tetragonal silver indium sulfide, Zr_In, with 25% zirconium; r²SCAN (remark: doubtful: the moment doesn't fit the electron count, so bands are partly filled on this k-mesh); net spin moment of the cell: 0.793 μB; largest spin moment on one atom: 0.330 μB
Cd3S2Se (Pmn21); r²SCAN0; computed widest gap near the Fermi level: 2.666 eV; computed gap between filled and empty levels: 2.666 eV
intermetallic MgLa2 (I4/mmm), Y_La, 1 in every 18 substituted; r²SCAN; lattice constant a: 4.005 Å; lattice constant c: 12.39 Å; mean distance from the doped site to its 14 nearest neighbours: 3.734 Å; change in volume per atom: -0.639 %
intermetallic TiTaNbRu3 (P4mm), Ta_Ti^×, supercell size: 24 atoms; r²SCAN; density of states within about 0.4 eV of the Fermi level: 0.693 states/eV per atom